When the reaction O-H* + PO(OMe)3 → O-PO(OMe)2* + MeOH (first ligand exchange) on α-cristobalite SiO2(101) surface with a single-silanol density of 4.9 nm⁻² (1.63 nm² cell) is calculated with ωB97M-V//r2SCAN+rVV10 with a CCSD(T) cluster correction (remark: not checked against measurements), the E_ads before reaction (negative = bound) is -1.19 eV, the reaction energy after desorption of the gaseous product, relative to the separated reactants is -0.66 eV, the energy of reaction from isolated reactants to adsorbed products, before any product desorbs is -1.11 eV and the energy of desorption of the gaseous product is 0.45 eV.
We ran ωB97M-V//r2SCAN+rVV10 on the etch step (*Si)2(*SiF)SiF + HF(g) → (*Si)(*SiF)SiF2 + *SiH (HF breaking the Si-Si back bond) on (2×1) Si(100) with F on every dimer atom, one each (1.18 nm² cell) (remark: not checked against measurements) and found that its E_ads before reaction (negative = bound) is -0.41 eV and its ΔE from the separated reactants to the product is -0.83 eV.
When the reaction Si-H* + GaMe3 → Si-GaMe2* + CH4 (ligand exchange on a hydrogen-ended surface) on Si0.5Ge0.5(100)-(2×1), with one H on each dimer atom (1.22 nm² cell) is calculated with rev-vdW-DF2//r2SCAN+rVV10 (remark: not checked against measurements; one random arrangement of the alloy), the E_ads before reaction (negative = bound) is -0.43 eV, the reaction energy after desorption of the gaseous product, relative to the separated reactants is -0.95 eV, the energy of reaction from isolated reactants to adsorbed products, before any product desorbs is -1.09 eV and the energy of desorption of the gaseous product is 0.14 eV.